DFT results

formula; space group; system; theory; result
TaPd2Au; I4/mmm; -; GGA-PBEsol; elastic Debye temperature 311.9 K
Ni3AuZn; #15; -; HSE06; volume 12.4 Å³ per atom
Pt2NiAl3; #122; -; SevenNet-l3i5 (machine-learned potential); formation energy -0.64 eV per atom
Sc3Ag3Te2Se4; #12; shear strain of +2.25% between the [001] and [010] directions; PET-OMat-S (machine-learned potential); "energy relative to the unstrained cell 0.353 meV/atom; shear stress 0.204 GPa"
Pd4Cu5; #71; -; GGA-PBEsol; calculated band gap 0.00 eV
Nb2PtNiCu2Al2; #115; -; vdW-DF; volume 15.0 Å³ per atom
RbV2S2O; #123; -; r2SCAN+D3(BJ)-ATM; magnetic moment 0.00 μB per atom
Rb4HfSe4; #121; -; GGA-PBEsol; calculated smallest direct gap 2.312 eV
Cd5MgTe5S; #8; at the lattice parameters of Ca5MgTe5S; r2SCANh; calculated band gap 1.14 eV
BaSrPbF6; #44; uniaxial ε_[100] = +2%, ε_⊥ = 0; HSE06; "calculated smallest direct gap 6.770 eV; energy relative to the unstrained cell 1.717 meV/atom; uniaxial stress, positive in tension 1.956 GPa"
Sr2NiPtO6; #164; -; DD-PBE0; calculated band gap 2.41 eV
CdHfO3 (cadmium hafnate); #148; at the lattice parameters of CaHfO3; HSE06; calculated smallest direct gap 4.699 eV
SnPt2S4Se2; #156; -; r2SCAN+rVV10; "lattice constant a 3.642 Å; lattice constant c 16.50 Å; density 6.969 g/cm³; mean distance to the nearest neighbour 2.485 Å"
Mg5PbSSe5; #146; at the lattice parameters of Mg5HgSSe5; GGA-PBEsol; hole mass (harmonic mean over directions) 1.010 m_e
Mg2CdHgTe4; #82; -1.5% equibiaxial strain in (001); GLLB-SC; calculated smallest direct gap 2.186 eV
Ba3Sr3Pb2SbGe3; #5; +2% equibiaxial strain in (010); HSE12s; calculated band gap 0.00 eV